Calculated properties

crystal & system & theory & remark & reaction barrier measured from the adsorbed reactant [eV] \\
\hline
the reaction CH3C(O)CHC(CH2)O* → CH2C(O)CHC(CH2)O* + H* on Ru(0001) & - & rev-vdW-DF2 & this method missed its lab check & 0.17 \\
reaction Mo(acac)* → Mo(CH3C(O)CHC(CH2)O)* + H* on Mo(111) & acac: acetylacetonate & rev-vdW-DF2 & this method missed its lab check & 0.46 \\